Computed values

r²SCAN+rVV10 run on NbV3O10 (space group P-4m2, no. 115) finished: ΔHf = -2.5 eV/atom
r2SCAN run on YBiSb2O8 (space group P2/c, no. 13) finished: ΔHf = -2.0 eV/atom
r2SCAN run on YMg3Hf12C4N12 (space group Fmm2) finished: ΔHf = -1.6 eV/atom
r²SCAN+rVV10 run on CuAsTeSe (space group Pmc2_1, no. 26) finished: ΔHf = -0.1 eV/atom
HSE06 run on CuHg2GaSe4 (space group I-42m) finished: ΔHf = -0.5 eV/atom
r2SCAN run on AgSi2BP4 (space group I-42m, no. 121) finished: ΔHf = -0.2 eV/atom
r²SCAN+rVV10 run on Be5PoTe4 (space group I-4m2, no. 119) finished: ΔHf = -0.4 eV/atom
LDA run on BaAgP3 (space group R-3m) finished: ΔHf = -0.4 eV/atom
HSE06 run on CuGe2O5 (space group Pnma) finished: ΔHf = -1.5 eV/atom
HSE06 run on CrTi3(PO4)6 (space group R3) finished: ΔHf = -2.4 eV/atom
r2SCAN run on AlTaO4 (space group P2/c) finished: ΔHf = -3.2 eV/atom
r²SCAN+rVV10 run on CdSnBi2 (space group P-4m2) finished: ΔHf = 0.1 eV/atom
r²SCAN+rVV10 run on Ta9As (space group P4/nmm, no. 129) finished: ΔHf = -0.1 eV/atom
r2SCAN run on HgIn4As5 (space group I-4, no. 82) finished: ΔHf = -0.2 eV/atom
r2SCAN run on Cu2BeGeS4 (space group I-42m, no. 121) finished: ΔHf = -0.6 eV/atom
r²SCAN+rVV10 run on Ba3MgTe2S3 (space group Imm2, no. 44) finished: ΔHf = -1.8 eV/atom
r²SCAN+rVV10 run on Mg(C2H3O2)2·2H2O (space group C2/c, no. 15) finished: ΔHf = -1.0 eV/atom
r2SCAN run on Zr8Re (space group R-3, no. 148) finished: ΔHf = -0.1 eV/atom
r²SCAN+U run on Cd2Ni3O8 (space group C2/m) finished: ΔHf = -1.0 eV/atom
r2SCAN run on Ni3ZnGa2 (space group P6/mmm, no. 191) finished: ΔHf = -0.3 eV/atom
r2SCAN run on Pb2Hf7O16 (space group R-3, no. 148) finished: ΔHf = -3.4 eV/atom
r2SCAN run on Sn17Ge2 (space group P1, no. 1) finished: ΔHf = 0.1 eV/atom
r2SCAN run on Sc3S4 (space group R-3m, no. 166) finished: ΔHf = -2.1 eV/atom
r2SCAN run on Cu3GaS4 (space group P-43m, no. 215) finished: ΔHf = -0.5 eV/atom